First-principles data

When NiMnCr2O6 (R3) is calculated with DFT (PBE), the cell volume per atom is 9.7 Å^3/atom.

We ran r2SCAN meta-GGA on Mg7Si3Te (R3m) and found that its cell volume per atom is 23.7 Å^3/atom.

We ran DFT (PBE) on Bi2GeO4F2 (I4/mmm) and found that its cell volume per atom is 13.6 Å^3/atom.

We ran DFT (PBE) on Mn2Hf3Ta2O13 (C2/m) and found that its cell volume per atom is 13.9 Å^3/atom.

When NbB6 (Pm-3m) is calculated with DFT (PBE), the cell volume per atom is 9.7 Å^3/atom.

When LuSCl (P42/mmc) is calculated with r²SCAN+rVV10, the cell volume per atom is 26.2 Å^3/atom.

We ran r2SCAN meta-GGA on HfMnGe (P-62m) and found that its cell volume per atom is 16.6 Å^3/atom.

We ran DFT (PBE) on Na5Ni3H12 (Im-3m) and found that its cell volume per atom is 8.9 Å^3/atom.

When CuFe3O6 (Pc) is calculated with r2SCAN meta-GGA, the cell volume per atom is 9.8 Å^3/atom.

When BaPb2F6 (I4/mmm) is calculated with HSEsol, the cell volume per atom is 17.6 Å^3/atom.

We ran HSE06 hybrid DFT on LuAgCu4S4 (P2/c) and found that its cell volume per atom is 17.6 Å^3/atom.

When Ac4NiMn3O12 (P4/m) is calculated with r²SCAN+U, the cell volume per atom is 12.4 Å^3/atom.

We ran r²SCAN+U on Rb4LiFe2O8 (Pmn21) and found that its cell volume per atom is 17.3 Å^3/atom.

We ran r2SCAN meta-GGA on CaHgO2 (R-3m) and found that its cell volume per atom is 17.2 Å^3/atom.

We ran DFT (PBE) on BaIr (Pm-3m) and found that its cell volume per atom is 26.8 Å^3/atom.

We ran DFT (PBE) on LaMn4B4 (P42/n) and found that its cell volume per atom is 11.2 Å^3/atom.